First-principles data

| Crystal | Symmetry | Theory | Mass per unit volume [g/cm³] | Energy above the convex hull of competing phases [meV/atom] | Cohesive energy Ec [eV/atom] | Fermi-level density of states [per eV per atom] |
|---|---|---|---|---|---|---|
| BaPd2Ag3 | P6/mmm | r2SCAN | 8.87 | -6 | 3.47 | 0.28 |